formula; case; theory; remark; E_seg vs. substitutional solute in bulk Cu (E_seg < 0: segregation favored) [eV]
fcc Cu Σ13 (431)[-111] symmetric tilt grain boundary containing Zr; solute at the most compressed Cu site of the GB, 1 atom per 0.98 nm²; r²SCAN; this method missed its lab check; 0.00